Computed values

LaYAl2O6 (R32); HSE06; calculated minimum direct band gap 6.285 eV
MgPb2TeO6 (Fm-3m); TPSS; calculated minimum direct band gap 2.692 eV
potassium bismuth oxide (KBiO₂) (R3̄m, #166); HSE06@PBE; calculated minimum direct band gap 2.838 eV
indium gallium sulfide (In₃GaS₄), nanosheet, -1% equibiaxial in-plane strain; PBE+D3; calculated minimum direct band gap 2.412 eV
hafnium tin sulfide (HfSnS₄) (Imma, #74), under biaxial strain of -2.25% in the (010) plane, other dimensions fixed; PBE; calculated minimum direct band gap 0.190 eV
TiHfO4 (Cmmm); GW (G₀W₀@PBE); calculated minimum direct band gap 3.897 eV
strontium gallium titanium oxide (SrGa₂TiO₆) (R32, #155); HSE06; calculated minimum direct band gap 3.251 eV
BiNbTe4 (Imma), +1% biaxial strain in the (010) plane; HSE06; calculated minimum direct band gap 0.294 eV
Ge₂AlTaO₆ (Fm3̄m, #225); HSE06@PBE; calculated minimum direct band gap 3.204 eV
cubic RbPbBr₃ (Pm3̄m, #221), at p = 2 GPa; GW (G₀W₀@LDA); calculated minimum direct band gap 2.351 eV
barium silicide (Ba₃Si₂) (P4₃2₁2, #96); HSE06; calculated minimum direct band gap 0.916 eV
Bi2O3 (P-3m1); r2SCAN; calculated minimum direct band gap 1.923 eV; vs experiment: Bi2O3 (β, tetragonal, P-421c): band gap 2.58 eV
indium aluminum arsenide (In₂AlAs₃) (P3m1, #156); PBE+D3(BJ); calculated minimum direct band gap 0.202 eV
indium gallium phosphide (InGa₃P₄) (R3m, #160), +3% (0001) biaxial strain; GW (G₀W₀@PBE); calculated minimum direct band gap 1.388 eV
Si2TiO6 (P-3m1); LDA; calculated minimum direct band gap 0.785 eV
Hf3TiO8 (P-4m2), at 16 GPa; GW (G₀W₀@PBE); calculated minimum direct band gap 4.098 eV